Pt2PdNiSi4 (Pm) by PBE → shortest center-to-vertex distance in the Pt coordination polyhedron 2.374 angstrom, maximum first-shell bond length around platinum 2.914 angstrom